Simulation summary

Formula	Symmetry	Functional	Result
rhombohedral U3RaK4O12	R-3m	r2SCAN	number of 2p electrons per oxygen atom in filled states 4.6; occupied O 2p band centre relative to the VBM -2.03 eV
orthorhombic IrLa4S3	Cmmm	r2SCAN+rVV10	number of 3p electrons per sulfur atom in filled states 4.5; S 3p-band center vs. E_F (occupied states) -4.34 eV
monoclinic SnMn2Tl2S6	C2/m	r2SCAN	number of 6s electrons per thallium atom in filled states 1.8; Tl 6s-band center vs. E_F (occupied states) -5.03 eV; number of 6p electrons per thallium atom in filled states 1.0; number of 3d electrons per manganese atom in filled states 5.2; Mn 3d-band center vs. E_F (occupied states) -3.55 eV; number of 5s electrons per tin atom in filled states 1.2
monoclinic C5H8O5Zn	P2_1/c	r2SCAN+rVV10	number of 3d electrons per zinc atom in filled states 10; occupied Zn 3d band centre relative to the VBM -3.97 eV; number of 1s electrons per hydrogen atom in filled states 0.7; occupied H 1s band centre relative to the VBM -5.34 eV; number of 2p electrons per carbon atom in filled states 2.6; occupied C 2p band centre relative to the VBM -4.53 eV
triclinic (NH4)2Zn(H2P2O7)2·2H2O	P-1	r2SCAN+rVV10	number of 3p electrons per phosphorus atom in filled states 1.1; occupied P 3p band centre relative to the VBM -5.36 eV; number of 2p electrons per oxygen atom in filled states 5.0; occupied O 2p band centre relative to the VBM -3.04 eV
tetragonal C8H24FeN2Se10Sn4	I-4	r2SCAN+rVV10	number of 4p electrons per selenium atom in filled states 4.6; occupied Se 4p band centre relative to the VBM -2.90 eV
tetragonal PdMgY2	P4/mmm	r2SCAN	number of 4d electrons per yttrium atom in filled states 2.2; Y 4d-band center vs. E_F (occupied states) -1.72 eV; number of 4d electrons per palladium atom in filled states 9.3; Pd 4d-band center vs. E_F (occupied states) -3.38 eV
tetragonal PdYAs2	I4/mmm	r2SCAN	number of 4d electrons per yttrium atom in filled states 2.1; number of 4d electrons per palladium atom in filled states 9.3; Pd 4d-band center vs. E_F (occupied states) -3.40 eV; number of 4s electrons per arsenic atom in filled states 1.6; As 4s-band center vs. E_F (occupied states) -11.20 eV; number of 4p electrons per arsenic atom in filled states 3.6
rhombohedral Sn2CuTeS3	R-3m	r2SCAN+rVV10	number of 3d electrons per copper atom in filled states 9.7; occupied Cu 3d band centre relative to the VBM -2.17 eV; number of 5s electrons per tin atom in filled states 1.4; occupied Sn 5s band centre relative to the VBM -7.30 eV; number of 5p electrons per tin atom in filled states 1.9; number of 5s electrons per tellurium atom in filled states 1.8
trigonal Ga2Zr8C3N3	P-3m1	r2SCAN	number of 4d electrons per zirconium atom in filled states 2.7; Zr 4d-band center vs. E_F (occupied states) -3.21 eV; number of 4s electrons per gallium atom in filled states 1.2; Ga 4s-band center vs. E_F (occupied states) -5.96 eV; number of 4p electrons per gallium atom in filled states 2.2; Ga 4p-band center vs. E_F (occupied states) -2.12 eV
tetragonal La4Ca2Sb3O2	I4/mmm	r2SCAN+rVV10	number of 5d electrons per lanthanum atom in filled states 2.0; La 5d-band center vs. E_F (occupied states) -2.77 eV; number of 4f electrons per lanthanum atom in filled states 0.2; La 4f-band center vs. E_F (occupied states) -2.76 eV; number of 5s electrons per antimony atom in filled states 1.6; Sb 5s-band center vs. E_F (occupied states) -9.35 eV
tetragonal PaLiAsN	P4/nmm	r2SCAN	number of 4p electrons per arsenic atom in filled states 4.0; occupied As 4p band centre relative to the VBM -2.07 eV; number of 2p electrons per nitrogen atom in filled states 3.6; occupied N 2p band centre relative to the VBM -4.02 eV
orthorhombic SnGa5	Cmmm	r2SCAN	number of 5p electrons per tin atom in filled states 2.2; Sn 5p-band center vs. E_F (occupied states) -3.70 eV
cubic AuRhZr6	Pm-3	r2SCAN	number of 4d electrons per zirconium atom in filled states 3.1; Zr 4d-band center vs. E_F (occupied states) -1.38 eV; number of 4d electrons per rhodium atom in filled states 8.3; Rh 4d-band center vs. E_F (occupied states) -2.46 eV; number of 5d electrons per gold atom in filled states 9.4; Au 5d-band center vs. E_F (occupied states) -5.20 eV
Fe2VGe	Fm-3m	r2SCAN	number of 4p electrons per germanium atom in filled states 3.3; Ge 4p-band center vs. E_F (occupied states) -4.86 eV
tetragonal Rh4Ti	I4/m	r2SCAN	number of 3d electrons per titanium atom in filled states 2.7; Ti 3d-band center vs. E_F (occupied states) -2.48 eV; number of 4d electrons per rhodium atom in filled states 8.2; Rh 4d-band center vs. E_F (occupied states) -2.97 eV
orthorhombic RuFr3H7	Fmm2	r2SCAN	number of 4d electrons per ruthenium atom in filled states 7.5; occupied Ru 4d band centre relative to the VBM -1.61 eV; number of 1s electrons per hydrogen atom in filled states 1.3; occupied H 1s band centre relative to the VBM -2.81 eV
monoclinic GaBaN	Cm	r2SCAN	number of 2p electrons per nitrogen atom in filled states 3.6; N 2p-band center vs. E_F (occupied states) -5.59 eV
orthorhombic PtFeMg4La2	Amm2	r2SCAN	number of 5d electrons per lanthanum atom in filled states 2.8; La 5d-band center vs. E_F (occupied states) -1.80 eV; number of 4f electrons per lanthanum atom in filled states 0.2; La 4f-band center vs. E_F (occupied states) -1.43 eV; number of 3d electrons per iron atom in filled states 6.8; Fe 3d-band center vs. E_F (occupied states) -2.34 eV
monoclinic Ce2Te7O17Br2	P2/c	r2SCAN	number of 5d electrons per cerium atom in filled states 1.4; occupied Ce 5d band centre relative to the VBM -3.56 eV; number of 4f electrons per cerium atom in filled states 0.9; occupied Ce 4f band centre relative to the VBM -2.10 eV; number of 5s electrons per tellurium atom in filled states 1.4; occupied Te 5s band centre relative to the VBM -8.46 eV
C18H34MnN4O14	P-1	r2SCAN+rVV10	number of 2p electrons per nitrogen atom in filled states 3.4; occupied N 2p band centre relative to the VBM -6.87 eV; number of 1s electrons per hydrogen atom in filled states 0.5; occupied H 1s band centre relative to the VBM -7.72 eV; number of 3d electrons per manganese atom in filled states 5.2; occupied Mn 3d band centre relative to the VBM -1.73 eV
cubic GaV6Si	Pm-3	r2SCAN	number of 3p electrons per silicon atom in filled states 3.2; Si 3p-band center vs. E_F (occupied states) -3.58 eV
orthorhombic Ag3Mg2Sr	Cmcm	r2SCAN	number of 4d electrons per silver atom in filled states 9.9; Ag 4d-band center vs. E_F (occupied states) -5.11 eV
orthorhombic La4GeTe3	Cmmm	r2SCAN+rVV10	number of 5d electrons per lanthanum atom in filled states 2.1; number of 4f electrons per lanthanum atom in filled states 0.2; La 4f-band center vs. E_F (occupied states) -2.02 eV; number of 4s electrons per germanium atom in filled states 1.4; Ge 4s-band center vs. E_F (occupied states) -7.76 eV; number of 4p electrons per germanium atom in filled states 3.1